Task: estimate the HSE06 result for ordered Cd₀.₂₅Hg₀.₇₅HBr in P1 (remark: doubtful: it includes the strain energy of another functional's geometry).
Answer: ΔE_mix vs. P1 HgHBr and P1 CdHBr -18.73 meV atom⁻¹